{"compound": "α-quartz SiO₂", "space_group": "P3₂21", "system": "vacancy–H complex (v_Si–Hᵢ), charge state +1, total spin 1, approximate point group C1", "method": "DD-PBE0 on HSE06 geometries", "net spin on all the H atoms [electrons]": 0.00, "net spin on all the O atoms [electrons]": 2.00, "net spin on all the Si atoms [electrons]": 0.00}
{"compound": "monoclinic HfO₂", "system": "H–H complex (Hᵢ–Hᵢ), defect charge -1, electron spin 1/2, point symmetry close to C_i", "method": "PBEsol on HSE06 geometries", "remark": "this charge is never the stable one", "net spin on all the H atoms [electrons]": 0.36, "net spin on all the Hf atoms [electrons]": 0.40, "net spin on all the O atoms [electrons]": 0.24}